First-principles data

compound & space group & system & functional & remark & result \\
\hline
Ti$_8$Ir$_2$AgAu & I4/mmm & - & MACE-MPA-0 (machine-learned potential) & - & energy of formation -0.46 eV per atom \\
Na2TiNi2S4 & C2/m & (010) surface, 7.0 Å film & hybrid DFT (HSE06) & doubtful & calculated band gap 0.21 eV \\
(110) MgTiZn$_2$ surface & Fm-3m & 4.5 Å thin film & DFT (r2SCAN) & - & work function 3.82 eV \\
Co$_4$PtNi$_3$ & R3m & - & MACE-MPA-0 (machine-learned potential) & - & lowest optical phonon at the zone centre (negative if imaginary) 47.17 cm⁻¹ \\